First-principles data

optB88-vdW//rev-vdW-DF2 run on elementary step Ti(C6H6)* → Ti* + C6H6* on the Si/Ti-terminated Ti5Si3(0001) slab (remark: the same calculation in rev-vdW-DF2 missed its lab check; the program warned about an electronic state) finished: activation energy (E_a) relative to the adsorbed reactant state = 0.94 eV
HSE06 on r²SCAN+rVV10 geometries run on vacancy-compensated P42/nmc ZrO2 with 6.25 cation% Al and 1.56% of the O sites empty (dopants filling adjacent cation layers in sequence, layer normal along c of the polar phase), relaxed lattice, Zr30Al2O63 simulation cell (remark: not checked against measurements) finished: theoretical E_g (counting any defect levels) = 5.45 eV
r²SCAN+rVV10 run on amorphous SiO2 with a surface OH density of 4.1 nm⁻², loss peak (mostly the O-C stretch of CH3 bonded to O; the higher in wavenumber of 2 such) in the infrared difference spectrum (after less before, reacting groups only, field normal to the surface, 20 cm-1 line width) of the step O-H* + O-Hf(OMe)3* → (O)2Hf(OMe)2* + MeOH (earlier: Hf(OMe)4 monomer binds at O-H and loses OMe as MeOH), slab model with a cell area of 1.5 nm² (remark: such values missed their lab check in r2SCAN+rVV10; one small patch, and a learned potential made the glass; the product may have lower forms) finished: ω_harm = 1151 cm^-1
r²SCAN on r²SCAN+rVV10 geometries run on Al(111) (clean surface), adsorbed product of the step GeH4 → GeH3* + H*, 0.91 nm⁻² coverage (remark: the product may have lower forms) finished: work function of the adsorbate-covered surface = 4.42 eV
r2SCAN meta-GGA run on amorphous In-Ga-Zn oxide (In:Ga:Zn = 1:4:1), Ga atom (bonded to 4 O; 3.96 Å from the defect) at an O vacancy holding one H (charge +1; as H on metal; the missing O was bonded to 2 Ga and 1 Zn; nearest metals Ga at 1.7 Å, Ga at 2.2 Å, Zn at 2.7 Å, Ga at 2.9 Å and Ga at 3.5 Å) (remark: not checked against measurements; a learned potential made the glass; without the cell's charged background, about 0.2 eV higher per unit of positive charge; with the core hole its sign may differ) finished: Ga 1s binding energy shift in the initial-state approximation, relative to the Ga mean in the pristine film = 0.21 eV, Ga 1s binding energy shift in the initial-state approximation, relative to the same atom without the defect = -0.09 eV
RPBE run on the W adatom on Si/W-terminated C11b WSi2(103), ideal cut (remark: not checked against measurements; its lowest form is W on Si's site plus Si adatom; this ideal face wouldn't be stable in equilibrium; may not be converged with the cell's size) finished: effective formation energy (stoichiometric bulk reference, 300 °C) = 1.57 eV
r2SCAN meta-GGA run on fluorinated monoclinic ZrO2(-111), with 18.0 F per nm², recoil ejection of ZrF from the surface, kick along the outward normal to the group ZrF as a whole with ligands that it shared with its neighbours, which has 3 Zr-O, 3 Zr-F and 1 F-Zr bonds to the surface and whose Zr lies 2.30 Å below the highest atom, 1.33 nm² cell at 0 K finished: avg. Bader charge (bonded F neighbors, pre-kick) = -0.78 e, avg. Bader charge (bonded O neighbors, pre-kick) = -1.29 e, avg. Bader charge (bonded Zr neighbors, pre-kick) = 2.77 e
DD-RSH-CAM run on Hf1 O4 Zr1 (P2_1, monoclinic), Cr_i, ordered phase of the alloy finished: shortest Cr–O separation, defect charge +5 = 1.66 Å, shortest Cr–O separation, defect charge +4 = 1.81 Å, shortest Cr–O separation, defect charge +3 = 1.90 Å, shortest Cr–O separation, defect charge +2 = 1.91 Å, shortest Cr–O separation, defect charge +1 = 1.93 Å, shortest Cr–O separation, defect charge 0 = 1.94 Å
CCSD(T)//ωB97X-D3(BJ) run on gas-phase dissociative electron attachment e⁻ + SiPhF2 → SiPhF + F⁻ (remark: not checked against measurements) finished: thermochemical onset at 0 K = 1.68 eV
RPBE at r²SCAN's lattice run on cubic Y2O3 (Ia-3, cubic), (Al_Y + Zr_Y) complex, charge +1, C1 symmetry, local vibrational mode: the highest of 2 found about its light atoms, mainly a stretch of O-Al (remark: its lab check passed, but had no case like this; the structure may be metastable in r2SCAN) finished: harmonic vibrational wavenumber = 656 cm^-1
ωB97M-V//ωB97X-D3(BJ) run on the gas-phase dissociative electron attachment e⁻ + Mg(iPr)2 → Mg(iPr) + iPr⁻ (remark: not checked against measurements) finished: thermochemical onset at 0 K = 2.39 eV
DD-PBE0 on HSE06 geometries run on zircon-type HfSiO4, (Si_Hf + V_Hf) complex, charge -1, spin 1/2, about C1 symmetry, nucleus: Hf with 8 O at 2.10 to 2.26 Å, 4.55 Å from the atom with the most spin finished: spin-up minus spin-down electron count in the atom's Voronoi cell = -0.001 electrons
r2SCAN meta-GGA run on a-InGaZnO (In:Ga:Zn = 3:2:1), Ga atom (bonded to 4 O; 3.74 Å from the defect) at an O vacancy (charge 0; the missing O was bonded to 3 In; nearest metals In at 1.7 Å, In at 2.0 Å, In at 2.3 Å, Ga at 3.0 Å and Ga at 3.5 Å) (remark: not checked against measurements; a learned potential made the glass; with the core hole its sign may differ) finished: Ga 1s binding energy shift in the initial-state approximation, relative to the Ga mean in the pristine film = 0.34 eV, Ga 1s binding energy shift in the initial-state approximation, relative to the same atom without the defect = 0.07 eV
rev-vdW-DF2 run on HCl* → Cl* + H* elementary step on the (10-12) facet of NbSi2 (Si termination, 13.7 O/nm² precoverage), periodic surface cell of 1.53 square nanometres (remark: this method missed its lab check on clean surfaces' barriers; the surface itself rearranges; the layer rearranges into a lower form than its reference; the layer has a lower arrangement that the search missed; counts from the reactant's rearranged layer; the top may be too high, as its layer is in a higher form than the reactant's; may include a further rebuilding of the surface; a lower path, on which other bonds change too, may exist; no saddle, as the path falls straight to the products) finished: proposed-path peak energy vs. separately adsorbed products = 2.31 eV
CCSD(T)//ωB97X-D3(BJ) run on gas-phase ion-pair formation e⁻ + Zr(NH2)2(NMe2) → Zr(NH2)2⁻ + NMe2⁺ (rearranged) + e⁻ (remark: not checked against measurements) finished: thermochemical onset at 0 K = 9.23 eV
B2GP-PLYP-D3(BJ)//ωB97X-D3(BJ) run on the gas-phase dissociative electron attachment e⁻ + SbMe2(OiPr) → SbMe2 + OiPr⁻ (remark: not checked against measurements) finished: thermochemical onset at 0 K = 1.31 eV
LAK on r²SCAN geometries run on amorphous gallium zinc oxide with an atomic Ga:Zn ratio of 1:5, Zn atom (bonded to 4 O; 2.99 Å from the defect) at an O vacancy (charge +2; the missing O was bonded to 1 Ga and 2 Zn; nearest metals Zn at 2.0 Å, Zn at 2.7 Å, Ga at 2.7 Å, Zn at 2.8 Å and Zn at 3.0 Å) (remark: such values missed their lab check; a learned potential made the glass; includes a lasting rearrangement of the glass; the sign means little, as η is near 1) finished: electric quadrupole interaction constant C_Q(⁶⁷Zn) = -11.2 MHz
rev-vdW-DF2 on r²SCAN+rVV10 geometries run on amorphous La2Hf2O7, reaction La-O + NH3 → La-NH2 + H-O of one molecule with one La-O bond, lowest found in a search over such bonds (remark: barely checked against measurements; a learned potential made the glass; probably about 0.2 eV too low, to judge by coupled cluster on molecules; the search is unsure in glasses with a metal; the energy may include a settling of the glass) finished: transition-state energy relative to the gas-phase molecule and pristine glass = 0.27 eV
r2SCAN meta-GGA run on Si (Fd-3m), interstitial Be at the 90° Shockley partial, Burgers vector 1/6⟨112⟩, line along ⟨110⟩, glide plane (111), core structure: glide set, with the double-period reconstruction, one defect per 15.4 Å of line finished: d_NN(Be), bulk, q = +1 = 2.29 Å, Löwdin partial charge of Be in the bulk for the +1 charge state = 1.52 e, Hirshfeld magnetic moment of Be in the bulk in charge state +1 = 0.21 μ_B
DD-PBE0 on HSE06 geometries run on rutile GeO2 (P42/mnm), N on O's site next to a vacancy of O, charge 0, spin 1/2, about C2v symmetry, nucleus: Ge with 6 O at 1.87 to 1.92 Å, 5.33 Å from the atom with the most spin, mean of 4 alike (remark: this charge is never the stable one; the isotropic part lacks core polarization) finished: ⁷³Ge isotropic HF parameter a = -9.93 MHz, ⁷³Ge dipolar hyperfine constant T (A∥ = a_iso + 2T) = -0.11 MHz
one-shot HSE06 on r²SCAN+rVV10 orbitals and geometries run on (10-10) slab in vacuum with 6 cation layers cleaved from bulk wurtzite GaN (space group P6_3mc), 2×1 cell with bare faces: 1 Al substituted for Ga, 33 Å² cell, dopant layer = 2nd cation layer from the surface (remark: the same calculation in r2SCAN+rVV10 missed its lab check) finished: Al segregation energy with respect to the middle of the slab (negative values favor segregation) = 0.001 eV per Al
PBE0-D4//rev-vdW-DF2 run on gaseous La2(OtBu)2(C5H5)4 in the saturated vapor over solid La2(OtBu)2(C5H5)4, P21/c molecular solid, 2 f.u. in each primitive cell, hypothetical packing borrowed from the analogous erbium compound (remark: the same calculation in rev-vdW-DF2 missed its lab check on differences between like compounds; melting and decomposition are ignored; this method overstates metal-organics' vapor pressures, on average over tenfold; a very soft mode may overstate the entropy and pressure) finished: mole fraction x at the 1 Torr vapor-pressure temperature = 0.98
r2SCAN meta-GGA run on tetragonal C1 N1 Ti2 (I4_1/amd, tetragonal), boron diffusing interstitially, highest saddle point for diffusion in the (001) plane, B coordinated by 1 N and 1 C (remark: rough, from a coarse k-mesh) finished: relaxation volume = 10.6 Å³
DD-r²SCAN run on Mg1 O1, (N_O + Sc_Mg) complex, lowest-energy structure taken separately for each charge (remark: not checked against measurements) finished: transition level ε(0/+1) measured from the VBM = 2.72 eV, pressure coefficient of the (+1/0) transition level relative to the valence band maximum = -4 meV/GPa, d(E_C − E_T)/dp, +1/0 level = 68 meV/GPa